Simulation summary

Calculations on the gas-phase dissociation NbH5⁻ → NbH4 + H⁻ with ωB97M-V//ωB97X-D3(BJ) (remark: not checked against measurements) yield a ΔE_diss(0 K) of 3.30 eV. With harmonic transition-state theory on optB88-vdW//rev-vdW-DF2, we obtain for the reaction Ru(EtCp)(dmpd)* → Ru(CH3C(CH)CHC(CH2)CH3)(EtCp)* + H* on Ru(0001) precovered with 5.0 O per nm² (1.59 nm² cell, dmpd: 2,4-dimethylpentadienyl) (remark: the same calculation in rev-vdW-DF2 missed its lab check on clean surfaces' barriers; any barrier to entering the layer is left out; may be too fast, as any rise to the separated fragments isn't counted) a log10 γ (reaction probability per gas-phase collision with the surface, no blocking by the layer, 300 °C) of 0.0. Calculations on the band of the rock of CH3 bonded to Si (mixed with the antisymmetric Si-C stretch of CH3 bonded to Si; the 2nd highest in wavenumber of 3 such; 2 modes per cell) at the reacting site after the step N-H* + SiMe2(NMe2)2 → N-SiMe2(NMe2)* + HNMe2 on β-Si3N4(0001) (NH2: 6.0 nm⁻², NH: 6.0 nm⁻²) (A_cell = 1.5 nm²) with r2SCAN+rVV10 (remark: not checked against measurements; the product may have lower forms) yield an I_IR per cell (E ⊥ surface) of 9.3 km/mol. With HISS, we obtain for an As dangling bond with one As, one Ga and one In back-bond near the Al2O3/As-terminated In0.5Ga0.5As(001) interface (1.4 Å into the In0.5Ga0.5As from interface 2, the lower As-terminated (001) face of In0.5Ga0.5As against Al2O3, total charge 0, reaction: among the atoms of As• + H2O, a step that breaks O-H and forms As-H) (remark: one path at one site in one model; the reactants have a lower arrangement; not checked against measurements) an E_FS − E_IS of -0.11 eV. Calculations on a single C atom adsorbed on clean MgO(100) with rev-vdW-DF2 (remark: the same calculation in r2SCAN+rVV10 missed its lab check on barriers; assumes that the spin changes freely along the path) yield an E_a for hopping along the fast-diffusion direction of 1.152 eV. Calculations on hydrogen interstitial (H_i) in amorphous InGaZnO4 (mean of O bonded to 2 In and 1 Zn) with r²SCAN (remark: a learned potential made the glass; not checked against measurements) yield an energy referenced to the average over O sites, charge +1 of -0.34 eV. With r²SCAN, we obtain for an O atom (neighbours Zn at 1.85 Å (which has 4 O), In at 2.13 Å (6 O), In at 2.19 Å (6 O); 3.82 Å from the defect) at an O vacancy (charge 0; the missing O was bonded to 4 In; nearest metals In at 1.7 Å, In at 2.2 Å, In at 2.3 Å, In at 2.6 Å and Zn at 3.1 Å) in amorphous In-Zn oxide (In:Zn = 1:1) (remark: such values missed their lab check; a learned potential made the glass; includes a lasting rearrangement of the glass) a C_Q (e²qQ/h) of ¹⁷O of 2.38 MHz and a quadrupolar asymmetry parameter η_Q of 0.42. Calculations on heavily doped InGaZnO4 (R3m) in which 1.4×10²¹ hafnium atoms per cm³ replace 11.1% of the indium atoms (crystal with Ga and Zn in separate layers, periodic array of neutral dopants, at the undoped r2SCAN lattice, a competing form, site symmetry m) with r²SCAN (remark: not checked against measurements) yield an energy relative to the preferred form with site symmetry m of 0.00 eV, a mean NN distance d_NN of Hf of 2.103 Å, a minimum nearest-neighbour distance of Hf of 2.098 Å, a maximum nearest-neighbour distance of Hf of 2.108 Å and a shift of Hf away from its nominal lattice site of 0.08 Å. With optB88-vdW//rev-vdW-DF2, we obtain for the reaction H2* + F* → HF* + H* on Si-terminated C54-TiSi2(111) (remark: the same calculation in rev-vdW-DF2 missed its lab check; DFT didn't follow the whole path) a ΔE‡ from the separately adsorbed reactants of 1.24 eV. Calculations on a freestanding 1.76 nm thick membrane with (111) surface orientation, made of cubic rhodium metal (Rh) [Fm-3m, #225] (8-atomic-layer slab, ordered H adsorption on the top side at a coverage of 8 × 10¹⁴ atoms/cm², conduction along [10-1] at 300 K) with RPBE on rescaled r2SCAN geometries (remark: not checked against measurements; functionals differ widely on its moments) yield a Sharvin conductance per unit width of 37.5 G₀/nm, a conductance per unit cross-section in the ballistic limit of 1.63 ×10¹⁵ S/m², a per-area ballistic conductance ratio (G/A)/(G/A)_bulk of 0.722 and a fraction of bulk conductivity at the same constant scattering time of 0.522. With HSE06-D3//r2SCAN+rVV10, we obtain for HCOOH on dimer-reconstructed diamond(100) (2×1) with a single H on each dimer atom (coverage 0.99 × 10¹⁴ cm⁻², molecular state) (remark: not checked against measurements) an adsorption energy E_ads (negative = exothermic) of -0.24 eV. With r2SCAN on r2SCAN+rVV10 geometries, we obtain for the reaction Si-O + HF → Si-F + H-O of one molecule with one Si-O bond in densified amorphous SiO2 (at one 1.65 Å bond picked for a low transition state, with the attacked Si bonded to 4 O, and the leaving O to 2 Si at an angle of 124° to the bond) (remark: barely checked against measurements; the glass is a bond-switching model; probably about 0.2 eV too low, to judge by coupled cluster on molecules) an energy of the activated complex relative to the free gas and the bare glass of 0.49 eV and an activation energy relative to the molecule's lowest-energy state next to the bond of 0.40 eV.